* ScBiSe (P4/nmm), neutral interstitial H atom, 24-atom supercell: MS-PBEl electronic DOS in a window of about ±0.4 eV centered on the Fermi energy 0.492 states/eV per atom
* TaVSi (P-62m): r²SCAN electronic DOS in a window of about ±0.4 eV centered on the Fermi energy 0.418 states/eV per atom, spin polarisation near the Fermi level -23.76 %, highest spin magnetic moment among all atomic sites 1.247 μB
* LaCo5P3 (Cmcm), As replacing P (6-fold site), 1 in every 12 substituted: PBEsol electronic DOS in a window of about ±0.4 eV centered on the Fermi energy 0.738 states/eV per atom
* Ag2SnSbTe4 (P2/m), Mn replacing Sb, 1 in every 4 substituted: PBEsol electronic DOS in a window of about ±0.4 eV centered on the Fermi energy 0.359 states/eV per atom, spin polarisation near the Fermi level 12.37 %, net magnetic moment of the simulation cell (spin only) 3.817 μB, highest spin magnetic moment among all atomic sites 3.942 μB
* Ta5Al6 (Cmmm): PBEsol electronic DOS in a window of about ±0.4 eV centered on the Fermi energy 0.513 states/eV per atom
* ordered Hf1.5Zr0.5N (C2/m), F replacing N (next to 4 Hf and 2 Zr), 1 in every 12 substituted: PBEsol electronic DOS in a window of about ±0.4 eV centered on the Fermi energy 0.659 states/eV per atom
* Nb2V2C3 (R3m): PBEsol electronic DOS in a window of about ±0.4 eV centered on the Fermi energy 0.584 states/eV per atom
* Ti5Se4 (I4/m), Cl substituting for Se, 1 in 12: HISS electronic DOS in a window of about ±0.4 eV centered on the Fermi energy 0.458 states/eV per atom
* TiMoS4 (P-6m2): GFN1-xTB (tight binding) (remark: doubtful: it relaxed to a cell whose proportions differ from the given one's by over 8%) electronic DOS in a window of about ±0.4 eV centered on the Fermi energy 0.520 states/eV per atom
* MnPd4Cu3 (P4/mmm), Ag replacing Cu (site 2 of 3), 1 in every 12 substituted: PBEsol (remark: not the ground state) electronic DOS in a window of about ±0.4 eV centered on the Fermi energy 0.488 states/eV per atom, spin polarisation near the Fermi level 11.42 %, net magnetic moment of the simulation cell (spin only) 18.28 μB, highest spin magnetic moment among all atomic sites 3.920 μB
* ZrRuRhGa (F-43m), W replacing Zr, 1 in every 8 substituted: HSE06 electronic DOS in a window of about ±0.4 eV centered on the Fermi energy 0.300 states/eV per atom
* Hf4Ti8Bi3Sb (Cm): r²SCAN electronic DOS in a window of about ±0.4 eV centered on the Fermi energy 0.743 states/eV per atom, energy relative to the composition-weighted average of HfTi2Sb and HfTi2Bi in their Cmcm forms 1.913 meV per atom
* Au2Cu (I4/mmm): vdW-DF3-opt1 electronic DOS in a window of about ±0.4 eV centered on the Fermi energy 0.281 states/eV per atom
* Ta2Se (P4/nmm), Ge replacing Ta (13-fold site), x_Ge = 25%: optB88-vdW electronic DOS in a window of about ±0.4 eV centered on the Fermi energy 0.532 states/eV per atom
* Nb3S4 (P63/m), Pd replacing Nb, 1 in every 12 substituted: HSE06 electronic DOS in a window of about ±0.4 eV centered on the Fermi energy 0.277 states/eV per atom
* Y2CuGeBi (P63/mmc), neutral Y-site vacancy, 30-atom supercell: HSE06 electronic DOS in a window of about ±0.4 eV centered on the Fermi energy 0.289 states/eV per atom
* Y2PtSi3 (P6/mmm), Ge replacing Si, 1 in every 12 substituted: HSE06 electronic DOS in a window of about ±0.4 eV centered on the Fermi energy 0.274 states/eV per atom
* fct CoPt, Mn replacing Pt, 1 in every 16 substituted: r²SCAN electronic DOS in a window of about ±0.4 eV centered on the Fermi energy 0.844 states/eV per atom, spin polarisation near the Fermi level -63.71 %, net magnetic moment of the simulation cell (spin only) 41.88 μB, highest spin magnetic moment among all atomic sites 3.695 μB
* B8 aluminum arsenide, Ta replacing Al, 1 in every 18 substituted: HSE12 electronic DOS in a window of about ±0.4 eV centered on the Fermi energy 0.155 states/eV per atom
* alpha-stannous oxide (P4/nmm), Tl replacing Sn, x_Tl = 12.5%: HSE06 electronic DOS in a window of about ±0.4 eV centered on the Fermi energy 0.087 states/eV per atom
* RhPd3 (I4/mmm), Co substituting for Pd (site 1 of 2), 1 in 24: HSE06 electronic DOS in a window of about ±0.4 eV centered on the Fermi energy 0.517 states/eV per atom, spin polarisation near the Fermi level -66.60 %, net magnetic moment of the simulation cell (spin only) 24.46 μB, highest spin magnetic moment among all atomic sites 2.576 μB
* Sr3Al2SnO9 (P-3m1), Si replacing Al, x_Si = 16.7%: PBEsol (remark: doubtful: the average over energy may be far from the value at the Fermi level itself, and can even change the other way) electronic DOS in a window of about ±0.4 eV centered on the Fermi energy 0.503 states/eV per atom
* Ba2NiSbO6 (Fm-3m): LDA electronic DOS in a window of about ±0.4 eV centered on the Fermi energy 0.371 states/eV per atom
* ordered Cu2Te0.5Se2.5 (Pmmn), Sb replacing Se (next to 4 Cu), 1 in every 20 substituted: WC electronic DOS in a window of about ±0.4 eV centered on the Fermi energy 0.561 states/eV per atom